Calculations on Pb3Si2B6O16 (P-1) with r2SCAN shifted to the HSE06 gap yield a lowest photon energy with direct absorption coefficient α_dir ≥ 1 μm⁻¹ of 5.33 eV, a calculated onset–gap separation (E_onset − E_gap) of 0.03 eV, a lowest photon energy with direct absorption coefficient α_dir ≥ 10 μm⁻¹ of 5.84 eV, an α_dir(589 nm) of 0.00 per μm and a theoretical maximum power conversion efficiency of a 0.5 μm thick solar cell from direct absorption of 0.0 %. With r2SCAN+rVV10, we obtain for K2U2VSe6 (C2/m) a magnitude of C_Q(V) of 2.53 MHz and a highest-frequency V NQR line of 0.543 MHz. Calculations on GdRh2B2C (I4/mmm) with r²SCAN yield a V_zz at the B nucleus of -1.49 ×10²¹ V/m², an EFG asymmetry parameter η at the B site of 0.00, a magnitude of C_Q(B) of 1.46 MHz, a highest-frequency B NQR line of 0.730 MHz, a V_zz at the C nucleus of -2.71 ×10²¹ V/m² and an EFG asymmetry parameter η at the C site of 0.00. Calculations on Gd3Os2O10 (P-1) with r²SCAN yield a Gd 5d partial density of states at the Fermi level per eV per Gd atom of 0.043, a Gd 4f partial density of states at the Fermi level per eV per Gd atom of 0.006, an Os 5d partial density of states at the Fermi level per eV per Os atom of 0.70 and an O 2p partial density of states at the Fermi level per eV per O atom of 0.14. With r²SCAN, we obtain for Co3RuGa4 (Pmmm) a net spin moment of 0.00 μB per atom. Calculations on Mg4MnSe5 (Cm) with r2SCAN+rVV10 yield an average Bader volume of Mg of 6.8 Å^3, an average Bader volume of Mn of 15.5 Å^3 and an average Bader volume of Se of 43.1 Å^3. With r²SCAN, we obtain for Ca2Fe3B5 (C2) a formation energy per atom of -0.18 eV/atom. With r²SCAN, we obtain for VCrAs4 (Cm) a V_zz at the V nucleus of 2.68 ×10²¹ V/m², an EFG asymmetry parameter η at the V site of 0.38, a magnitude of C_Q(V) of 3.38 MHz, a highest-frequency V NQR line of 0.713 MHz, a V_zz at the Cr nucleus of -2.53 ×10²¹ V/m² and an EFG asymmetry parameter η at the Cr site of 0.31. With r²SCAN, we obtain for Ba5Pt2O9 (P321) a number of electrons in occupied 5p states per Ba atom of 5.9, an occupied Ba 5p band centre relative to the VBM of -11.63 eV, a number of electrons in occupied 5d states per Pt atom of 7.7, an occupied Pt 5d band centre relative to the VBM of -3.76 eV, a number of electrons in occupied 2p states per O atom of 5.1 and an occupied O 2p band centre relative to the VBM of -2.63 eV. With r²SCAN, we obtain for Lu3Ge4 (Cmcm) a mean interband ε″ (800–2500 nm) of 26. With r2SCAN+rVV10, we obtain for BiPtTe (P3m1) a Bi 6s partial density of states at the Fermi level per eV per Bi atom of 0.025, a Bi 6p partial density of states at the Fermi level per eV per Bi atom of 0.42, a Pt 5d partial density of states at the Fermi level per eV per Pt atom of 0.19, a Te 5s partial density of states at the Fermi level per eV per Te atom of 0.015 and a Te 5p partial density of states at the Fermi level per eV per Te atom of 0.65. With r2SCAN+rVV10, we obtain for C13H14N4O4 (P-1) a hole mass along an axis tilted 10° from [110] of 5.6 m0 and a hole mass along an axis tilted 14° from [1−10] of 8.9 m0.